1. OH-terminated amorphous HfO2 (6.7 OH nm⁻²), reaction O-H* + MoCl5 → O-MoCl4* + HCl, 1.19 nm² cell: r2SCAN+rVV10 (remark: this method missed its lab check on barriers; one patch of a glass that a learned potential made; the saddle may be that of another motion) ΔE‡ relative to the separated reactants -1.94 eV
2. clean TiN(100), reaction WF6 → WF5* + F* at a full inhibitor layer of bis(dimethylamino)dimethylsilane (bound by SiMe2(NMe2)2 → SiC4H12N* + C2H6N*; 1.1 per nm²), less one molecule per cell,, 1.78 nm² cell: r2SCAN+rVV10 (remark: not checked against measurements; its electronic state is in doubt) ΔE‡ relative to the separated reactants -3.41 eV, Ea from the adsorbed state 0.58 eV, ΔE‡ shift of the TS level by the inhibitor (inhibited − uninhibited, best site on each) -0.29 eV, energy of the adsorbed products relative to the separated reactants -5.09 eV
3. bare Cu(111), reaction [C5H7O2]* + HfCp(NMe2)3 → NMe2* + [C5H7O2]Hf(C5H5)(NMe2)2* (HfCp(NMe2)3 = (cyclopentadienyl)tris(dimethylamido)hafnium) at a full inhibitor layer of acetylacetone (enol) (bound by Hacac → C5H7O2* + ½ H2; 2.7 per nm²), less one molecule per cell,, 1.48 nm² cell: optB88-vdW//r2SCAN+rVV10 (remark: not checked against measurements; an unconfirmed saddle) ΔE‡ relative to the separated reactants -0.42 eV, Ea from the adsorbed state 0.88 eV
4. bare Ru(0001), reaction HfCp(NMe2)3 → Hf(C5H5)(NMe2)2* + NMe2* (HfCp(NMe2)3 = (cyclopentadienyl)tris(dimethylamido)hafnium) at a full inhibitor layer of isopropanol (bound by iPrOH → C3H7O* + ½ H2; 3.8 per nm²), 1.57 nm² cell: optB88-vdW//r2SCAN+rVV10 (remark: not checked against measurements; from a constrained structure, not a true saddle; the inhibitors move aside, over an unknown barrier) ΔE‡ relative to the separated reactants 1.99 eV, Ea from the adsorbed state 2.81 eV, ΔE‡ shift of the TS level by the inhibitor (inhibited − uninhibited, best site on each) 3.69 eV
5. amorphous Si3N4 network, reaction Si-N + H2S → Si-SH + H-N of one molecule with one Si-N bond, at one 1.65 Å bond picked as typical, with the attacked Si bonded to 4 N, and the leaving N to 2 Si at an angle of 129° to the bond: rev-vdW-DF2 on r2SCAN+rVV10 geometries (remark: barely checked against measurements; a learned potential made the glass; other bonds change too; probably about 0.2 eV too low, to judge by coupled cluster on molecules; the highest of 2 saddles; the attacked bond doesn't fully break; the search may have missed a lower form) energy of the activated complex relative to the free gas and the bare glass 4.66 eV, barrier height from the molecule's lowest-energy configuration adjacent to the bond 0.81 eV
6. bare tungsten(110), reaction HfCp(NMe2)3 → C11H22HfN3* + H* (by C-H scission; HfCp(NMe2)3 = (cyclopentadienyl)tris(dimethylamido)hafnium) at a full inhibitor layer of butanoic acid (bound by nPrCOOH → C4H7O* + O* + ½ H2; 4.0 per nm²), less one molecule per cell,, 1.48 nm² cell: r2SCAN+rVV10 (remark: not checked against measurements) ΔE‡ relative to the separated reactants -0.76 eV, Ea from the adsorbed state 1.02 eV, ΔE‡ shift of the TS level by the inhibitor (inhibited − uninhibited, best site on each) 2.45 eV, energy of the adsorbed products relative to the separated reactants -1.64 eV
7. monoclinic ZrO2(-111), hydroxylated (4.5 bridging OH per nm²), reaction O-H* + HfCl4 → O-HfCl3* + HCl at a full inhibitor layer of (dimethylamino)trimethylsilane (bound by SiMe3(NMe2) + H* → SiC3H9* + C2H7N; 3.0 per nm²), less one molecule per cell,, 1.33 nm² cell: r2SCAN+rVV10 (remark: not checked against measurements) ΔE‡ relative to the separated reactants -1.56 eV, Ea from the adsorbed state 0.71 eV, ΔE‡ shift of the TS level by the inhibitor (inhibited − uninhibited, best site on each) 0.81 eV, energy of the adsorbed products relative to the separated reactants -1.92 eV, reaction energy between isolated reactants and isolated products -1.63 eV
8. amorphous SiO2 with 4.1 OH per nm², reaction O-[C4H12NSi]* + WF6 → O-WF5* + [C4H12NSi]F at a full inhibitor layer of bis(dimethylamino)dimethylsilane (bound by SiMe2(NMe2)2 + H* → SiC4H12N* + C2H7N; 2.1 per nm²), 1.45 nm² cell: optB88-vdW//r2SCAN+rVV10 (remark: not checked against measurements; one patch of a glass that a learned potential made; the slab has a lower form) ΔE‡ relative to the separated reactants 1.11 eV, Ea from the adsorbed state 1.68 eV, energy of the adsorbed products relative to the separated reactants -0.28 eV, reaction energy between isolated reactants and isolated products -0.25 eV
9. bare TiSi2 (C54) (001), reaction [C6H6N]* + HfCl4 → Cl* + [C6H6N]HfCl3 at a full inhibitor layer of aniline (bound by aniline → C6H6N* + H*; 4.5 per nm²), less one molecule per cell,, 1.57 nm² cell: optB88-vdW//r2SCAN+rVV10 (remark: not checked against measurements; from a constrained structure, not a true saddle; the products lie above the transition state; the slab has a lower form) ΔE‡ relative to the separated reactants -0.35 eV
10. amorphous Al2O3 with 7.2 OH per nm², reaction O-H* + Mo(MeCp)(CO)2(NO) → O-Mo(CO)2(NO)* + MeCpH (Mo(MeCp)(CO)2(NO) = dicarbonyl(methylcyclopentadienyl)(nitrosyl)molybdenum) at a full inhibitor layer of acetic acid (bound by AcOH + OH* → C2H3O2* + H2O; 5.4 per nm²), less one molecule per cell,, 1.11 nm² cell: rev-vdW-DF2//r2SCAN+rVV10 (remark: not checked against measurements; a higher saddle may lie on the way; an unconfirmed saddle; one patch of a glass that a learned potential made; the reference layer relaxed to a lower form; the slab has a lower form) ΔE‡ relative to the separated reactants 2.17 eV, Ea from the adsorbed state 2.94 eV, ΔE‡ shift of the TS level by the inhibitor (inhibited − uninhibited, best site on each) 1.86 eV
11. bare platinum(111), reaction MoO2Cl2 → MoO2Cl* + Cl* at a full inhibitor layer of butanethiol (bound by BuSH → C4H9S* + ½ H2; 5.4 per nm²), 1.67 nm² cell: optB88-vdW//r2SCAN+rVV10 (remark: not checked against measurements; from a constrained structure, not a true saddle; the top may be a constrained point on the way into the layer) ΔE‡ relative to the separated reactants 1.05 eV, ΔE‡ shift of the TS level by the inhibitor (inhibited − uninhibited, best site on each) 2.16 eV
12. a-SiC:H with 42 at.% H (modeled as Si40C44H60), reaction Si-H + NH3 → Si-NH2 + H2 of one molecule with one Si-H bond, at one 1.49 Å bond picked as typical, with the attacked Si bonded to 1 H, 2 C and 1 Si, and the leaving H to 1 Si: PBE0-D3(BJ) on r2SCAN+rVV10 geometries (remark: barely checked against measurements; the glass is a bond-switching model; probably about 0.2 eV too low, to judge by coupled cluster on molecules) energy of the activated complex relative to the free gas and the bare glass 1.84 eV, barrier height from the molecule's lowest-energy configuration adjacent to the bond 1.98 eV